First-principles data

Q: What does r2SCAN + harmonic transition-state theory give for interstitial F diffusion in TaN (P-62m, hexagonal) (kick-out of N by F, fastest direction, nearly isotropic) (remark: not checked against measurements; a lower path may have been missed)?
A: The base-10 logarithm of the diffusivity D (m²/s) at 100 °C is -66.8, the base-10 logarithm of the diffusivity D (m²/s) at 400 °C is -39.5, the base-10 logarithm of the diffusivity D (m²/s) at 800 °C is -26.9, the diffusion activation energy Q (from the slope of the Arrhenius plot at 400 °C) is 4.52 eV and the log₁₀[D₀/(m² s⁻¹)] at 400 °C is -5.6.

Task: estimate the r2SCAN + harmonic transition-state theory result for interstitial Cl diffusion in RhSi (Pnma, orthorhombic) (kick-out configuration with Cl in place of Si at the energy minimum, transport along the fastest axis [010]) (remark: not checked against measurements; the small cell strains the saddle, raising its energy; the barrier for three-dimensional diffusion is at rougher settings; one hop wasn't confirmed by a DFT saddle, so a barrier may be higher; most of the impurity would be trapped at vacancies, so a measured diffusivity would be lower).
Answer: base-10 logarithm of the diffusivity D (m²/s) at 100 °C -22.8, base-10 logarithm of the diffusivity D (m²/s) at 400 °C -15.6, base-10 logarithm of the diffusivity D (m²/s) at 800 °C -12.2, diffusion activation energy Q (from the slope of the Arrhenius plot at 400 °C) 1.20 eV and log₁₀[D₀/(m² s⁻¹)] at 400 °C -6.6

Task: estimate the RPBE + harmonic transition-state theory on rescaled r2SCAN geometries and vibrations result for S migration by the interstitial mechanism in ZrSi2 (Cmcm) (at rest S takes a site of Si and pushes that atom out, in the fastest direction, along [100]) (remark: not checked against measurements; one saddle of the network is mostly a move of host atoms, with an assumed prefactor; most of the impurity would be trapped at vacancies, so a measured diffusivity would be lower).
Answer: base-10 logarithm of the diffusivity D (m²/s) at 100 °C -19.9, base-10 logarithm of the diffusivity D (m²/s) at 400 °C -14.1, base-10 logarithm of the diffusivity D (m²/s) at 800 °C -11.4, diffusion activation energy Q (from the slope of the Arrhenius plot at 400 °C) 0.96 eV and log₁₀[D₀/(m² s⁻¹)] at 400 °C -6.9

Q: What does r2SCAN + harmonic transition-state theory give for F migration by the interstitial mechanism in Nb4N3 (I4/mmm) (at rest F takes a site of N and pushes that atom out, in the fastest direction, nearly isotropic) (remark: not checked against measurements; the lowest interstitial has a host atom off its site, which may take a high barrier to reach; most of the impurity would be trapped at vacancies, so a measured diffusivity would be lower)?
A: The base-10 logarithm of the diffusivity D (m²/s) at 100 °C is -49.1, the base-10 logarithm of the diffusivity D (m²/s) at 400 °C is -30.0, the base-10 logarithm of the diffusivity D (m²/s) at 800 °C is -21.1, the diffusion activation energy Q (from the slope of the Arrhenius plot at 400 °C) is 3.17 eV and the log₁₀[D₀/(m² s⁻¹)] at 400 °C is -6.2.